## Ba4CaCu2Cr4F28 [C2]
r²SCAN+U results
nearest-neighbour bond length d(Cr–F): 1.77 Å
nearest-neighbour bond length d(Cu–F): 1.82 Å
nearest-neighbour bond length d(Ca–F): 2.27 Å
nearest-neighbour bond length d(Ba–F): 2.64 Å

## YMo6Se8 [R-3]
r2SCAN results
DOS at the Fermi level: 0.50 per eV per atom

## cesium lanthanum double tungstate [C2/c]
r²SCAN shifted to the HSE06 gap results
RI (long-wavelength limit): 2.06
optical dielectric constant: 4.23
refractive index at a wavelength of 589 nm: 2.10
long-wavelength refractive-index anisotropy: 0.046
birefringence at a wavelength of 589 nm: 0.050
Vd: 32

## Th4Si3S [I4/mmm]
r2SCAN results
interband ε2 at 0.5 eV: 42
interband ε2 at 0.75 eV: 12
interband ε2 at 1 eV: 8.3
interband ε2 at 1.25 eV: 9.6
interband ε2 at 1.5 eV: 14
interband ε2 at 2 eV: 15

## Li3Y3ZrO8 [C222]
r2SCAN results
energy spacing of the two uppermost valence bands: 0.08 eV

## Hf4Al11Si [Pmmm]
r2SCAN results
Hf 5d PDOS at EF (states/eV/Hf atom): 0.60
Al 3p PDOS at EF (states/eV/Al atom): 0.13
Si 3p PDOS at EF (states/eV/Si atom): 0.24

## CuAs2Cl [R3m]
r²SCAN+rVV10 results
hull distance: 92 meV per atom
E_coh: 3.17 eV per atom
calculated density: 5.06 g cm⁻³

## Ca2Pt2Bi [C2/c]
r2SCAN results
CIELAB lightness L*: 74
CIELAB a*: -3
CIE 1976 b* coordinate: 4
chroma (C*ab): 5

## C15H16O2S2 [P-1]
r²SCAN+rVV10 results
hole mass mh at 4 degrees from [1−10]: 3.1 m0
hole mass mh at 7 degrees from [111]: 5.0 m0
hole mass mh at 21 degrees from [11−1]: 14 m0

## barium hydride bromide [P4/nmm]
r²SCAN+rVV10 results
Pugh's ratio B/G: 1.85
longitudinal wave speed cL: 3.51 km/s
shear wave velocity: 1.97 km/s
average sound velocity: 2.19 km/s
Debye temperature: 223 K
minimum lattice contribution to the thermal conductivity: 0.49 W/m·K

## Zr4SnC2S [P-6m2]
r2SCAN results
remark: metallic, and in good metals electrons carry most of the heat
Pugh's ratio B/G: 1.52
longitudinal wave speed cL: 6.51 km/s
shear wave velocity: 3.85 km/s
average sound velocity: 4.27 km/s
Debye temperature: 496 K
minimum lattice contribution to the thermal conductivity: 1.2 W/m·K

## Rh5Zn6Ga [Immm]
r2SCAN results
bare Drude plasma energy: 4.26 eV
minimum unscreened plasma energy over polarizations: 3.53 eV
energy of the lowest plasmon mode: 14.65 eV
plasmonic quality factor −ε1/ε2 at 633 nm: 0.21
solar-weighted absorptance of an optically thick sample: 41 %
visible transmittance T_vis at a film thickness of 10 nm: 24 %